Calculated properties

r2SCAN meta-GGA predicts that the lithium metatitanate (010) surface (space group #15) (8.6 Å slab) has an electron affinity (EA) of 4.09 eV.

r2SCAN+rVV10 predicts that a neutral S monovacancy (VS) (next to 1 Nb and 2 Sn) in MoNbS8Sn2 (space group #25) (supercell of 24 atoms) has an avg. 1NN radial relaxation around the defect (+ outward, − inward) of -0.400 Å and a greatest distance moved by any host atom of 1.591 Å.